CsHfPS5 [P-1] was studied in r2SCAN+rVV10, where its electron effective mass for density of states calculations equals 3.7 m_0, its 300 K effective density of conduction-band states NC equals 1.8e+20 per cm³, its energy distance from the lowest conduction band to the next equals 0.35 eV, its effective mass of a hole (m*h) equals 3.0 m_0, its density-of-states mass md* for holes equals 3.6 m_0 and its effective density of states at the valence band edge at 300 K equals 1.7e+20 per cm³.

Cs5GeP3 [Pnma] was studied in r2SCAN+rVV10, where its electron effective mass for density of states calculations equals 2.5 m_0, its 300 K effective density of conduction-band states NC equals 9.9e+19 per cm³, its energy distance from the lowest conduction band to the next equals 0.00 eV, its effective mass of a hole (m*h) equals 3.2 m_0, its density-of-states mass md* for holes equals 4.2 m_0 and its effective density of states at the valence band edge at 300 K equals 2.1e+20 per cm³.